Simulation summary

| formula | symmetry | case | method | remark | result |
|---|---|---|---|---|---|
| Hf6IrSb2 | P31m | neutral hafnium vacancy (14-fold site), simulation box of 27 atoms | r²SCAN+D3(BJ) | - | density of states within about 0.4 eV of the Fermi level 0.620 states/eV per atom |
| Ba2Pt3PdGe4 | P-4m2 | neutral Pt vacancy (4-fold site), 30-atom cell | revTPSS | - | density of states within about 0.4 eV of the Fermi level 0.551 states/eV per atom |
| Mg2Pd4AuBi | R-3m | neutral Au vacancy, 32-atom cell | HSEsol | - | density of states within about 0.4 eV of the Fermi level 0.312 states/eV per atom |
| Pb2CdSnTe4 | P4mm | - | vdW-DF2 | - | density of states within about 0.4 eV of the Fermi level 0.208 states/eV per atom |
| WPt14Pd | P4/mmm | neutral Pt vacancy (site 1 of 5), 32-atom cell | HSEsol | - | density of states within about 0.4 eV of the Fermi level 0.896 states/eV per atom |
| CuSnSb | P3m1 | neutral antimony vacancy, simulation box of 27 atoms | r²SCAN+SOC | - | density of states within about 0.4 eV of the Fermi level 0.375 states/eV per atom |
| B2 IrAl | - | substitutional gallium on the iridium site, 1 in every 16 substituted | r²SCAN+rVV10 | - | density of states within about 0.4 eV of the Fermi level 0.294 states/eV per atom |
| Sc14HfTi | Amm2 | neutral scandium vacancy (site 1 of 7), simulation box of 32 atoms | PBEsol | - | density of states within about 0.4 eV of the Fermi level 1.603 states/eV per atom |
| TaPd7 | C2/m | - | HSE06 | - | density of states within about 0.4 eV of the Fermi level 0.311 states/eV per atom |
| Co2WSi2 | I4/mmm | Nb substituting for W, 1 in 5 | r2SCAN | doubtful: the average over energy may be far from the value at the Fermi level itself, and can even change the other way | density of states within about 0.4 eV of the Fermi level 0.592 states/eV per atom |
| Fe2Co3 | I4/mmm | neutral Fe vacancy, 25-atom cell | HSE06 | - | density of states within about 0.4 eV of the Fermi level 0.238 states/eV per atom; spin polarisation near the Fermi level -8.94 %; net spin moment of the cell 55.26 μB; largest spin moment on one atom 3.220 μB |
| La3Y3ScSe8 | R-3m | neutral Sc-on-La antisite, 30-atom cell | r²SCAN+SOC | - | density of states within about 0.4 eV of the Fermi level 0.534 states/eV per atom |
| Hf2TaMoSi2 | Pmc21 | - | HSE12s | - | density of states within about 0.4 eV of the Fermi level 0.217 states/eV per atom |
| Hf6CrPb2 | P-62m | - | PBEsol | - | density of states within about 0.4 eV of the Fermi level 0.841 states/eV per atom |
| Pd9Al2Bi | P4/mmm | substitutional tin on the bismuth site, 1 in every 4 substituted | MS-PBEl | - | density of states within about 0.4 eV of the Fermi level 0.538 states/eV per atom |
| NbVI6 | P-31m | neutral iodine self-interstitial, simulation box of 24 atoms | rVV10 | doubtful: the moment doesn't fit the electron count, so bands are partly filled on this k-mesh | density of states within about 0.4 eV of the Fermi level 0.660 states/eV per atom; spin polarisation near the Fermi level 53.61 %; net spin moment of the cell 8.005 μB; largest spin moment on one atom 2.063 μB |
| MgScPt4Si2 | Amm2 | neutral platinum vacancy (site 2 of 2), simulation box of 24 atoms | HSEsol | - | density of states within about 0.4 eV of the Fermi level 0.277 states/eV per atom |
| Ag2Cu3 | P42/m | neutral Ag-on-Cu antisite (next to 6 Ag and 6 Cu), 30-atom cell | r²SCAN+D3(BJ) | - | density of states within about 0.4 eV of the Fermi level 0.265 states/eV per atom |
| HfRh6Al5 | C2/m | - | v2-sregTM | - | density of states within about 0.4 eV of the Fermi level 0.403 states/eV per atom |
| NbRh3 | Pm-3m | substitutional aluminum on the rhodium site, 16.7% Al substitution | HSE06 | - | density of states within about 0.4 eV of the Fermi level 0.414 states/eV per atom |
| Heusler TiCu2Al | - | substitutional antimony on the aluminum site, 1 in every 8 substituted | LDA (VWN) | - | density of states within about 0.4 eV of the Fermi level 0.517 states/eV per atom |
| La2CoSi | R3m | neutral Si vacancy, 28-atom cell | r2SCAN | - | density of states within about 0.4 eV of the Fermi level 1.071 states/eV per atom |
| Hf2SnSe4Te2 | P3m1 | La substituting for Hf (next to 6 Se), 1 in 8 | optPBE-vdW | - | density of states within about 0.4 eV of the Fermi level 0.273 states/eV per atom |
| Ni2PO5 | Fddd | S substituting for P, 1 in 4 | PBEsol | - | density of states within about 0.4 eV of the Fermi level 0.221 states/eV per atom; net spin moment of the cell 0.001 μB; largest spin moment on one atom 1.310 μB |
| GaAlO2 | R-3m | substitutional lead on the aluminum site, 14.3% Pb substitution | PBEsol | - | density of states within about 0.4 eV of the Fermi level 0.106 states/eV per atom |
| NiAg2Cu5 | Pmmm | - | LDA | - | density of states within about 0.4 eV of the Fermi level 0.441 states/eV per atom |
| Fe6Co2PtNi | P4mm | - | optPBE-vdW | - | density of states within about 0.4 eV of the Fermi level 0.932 states/eV per atom; spin polarisation near the Fermi level -44.78 %; largest spin moment on one atom 2.813 μB |
| Au3Ag2Sn2 | C2/m | substitutional indium on the silver site, 1 in every 8 substituted | PBEsol | - | density of states within about 0.4 eV of the Fermi level 0.313 states/eV per atom |
| arsenic | C2/m | - | PBEsol+D3(BJ) | - | density of states within about 0.4 eV of the Fermi level 0.421 states/eV per atom |
| La2Ir3RhSi4 | C222 | substitutional aluminum on the silicon site (next to 4 Ir and 1 Si), 1 in every 12 substituted | PBEsol | - | density of states within about 0.4 eV of the Fermi level 0.434 states/eV per atom |
| Ba2Pd6SnSb | C2/m | - | PBEsol | - | density of states within about 0.4 eV of the Fermi level 0.450 states/eV per atom |
| NbMo2CrN4 | P3m1 | substitutional tantalum on the niobium site, 1 in every 4 substituted | r²SCAN+SOC | - | density of states within about 0.4 eV of the Fermi level 0.501 states/eV per atom |